amorphous multicomponent oxide with In, Ga and Zn cations in a mole ratio of 4:1:1, In atom (bonded to 6 O at 2.06 to 2.43 Å), defect-free, melt-quenched sample 5 by HSE06 on r²SCAN geometries (remark: such values missed their lab check, which had only other elements; a learned potential made the glass) => indium-115 quadrupolar coupling C_Q 333 MHz